Simulation summary

HSE predicts that the (110) surface of Sc2MoMn (space group P4mm) (8.5 Å film) has a calculated bandgap of 0.00 eV.

HISS predicts that a (10-11) surface slab of La3Y2 (roughly 9 Å in thickness, a {733} face of the cubic parent, outermost yttrium substituted with lutetium) has a calculated bandgap of 0.00 eV.